DFT results

Task: estimate the DLPNO-CCSD(T)/CBS//B3LYP-D4 plus ωB97M-V/SMD solvation with no outer waters result for the aqueous complexation reaction Cu(H2O)4⁺ + NO3⁻ = Cu(NO3)(H2O)3⁰ + H2O (ligand, in any protonation state: nitrate) (remark: the same calculation in ωB97M-V/SMD missed its lab check; the method's mean absolute error on like measurements is 9.5 log units).
Answer: log10 of the binding constant at 25 °C 1.1

Task: estimate the dielectric-dependent range-separated hybrid r2SCAN result for F on Te's site in free-standing monolayer 2H-MoTe2.
Answer: highest stable charge 1 e and lowest stable charge -1 e

Task: estimate the LAK on r2SCAN geometries result for a Zn atom (bonded to 4 O; 2.70 Å from the defect) at interstitial H (charge +1; as a hydroxyl; nearest metals Zn at 2.5 Å, Zn at 2.7 Å, In at 2.7 Å, Zn at 2.7 Å and Ga at 2.8 Å) in non-crystalline In–Ga–Zn oxide with [In]:[Ga]:[Zn] = 1:3:6 (remark: such values missed their lab check; a learned potential made the glass; includes a lasting rearrangement of the glass).
Answer: quadrupole coupling C_Q of ⁶⁷Zn -21.8 MHz

Task: estimate the r²SCAN result for an interstitial In in organosilicate glass (SiCOH) where methyl groups number one-third of the Si atoms (in charge state +1, mean value across supercells) (remark: the glass is a bond-switching model).
Answer: Bader charge of In (at the start of migration) 0.90 e, net spin moment (at the start of migration) 0 μB, distance from In to its nearest atom (at the start of migration) 2.61 Å and strain energy of the glass (at the start of migration) 0.30 eV